With TASK, we obtain for the Ga vacancy-2H complex in the near-interface region of Al2O3 on GaN(0001) (at a depth of 3.4 Å in GaN, measured from interface 1 between its Ga face (0001) and Al2O3) (remark: one site in one model; includes a wider rearrangement of the stack; the same calculation in HSE06 missed its lab check) an energy of the +3/+2 transition level relative to the valence-band edge of GaN of 0.71 eV and an energy of the +2/-1 transition level relative to the valence-band edge of GaN of 0.50 eV.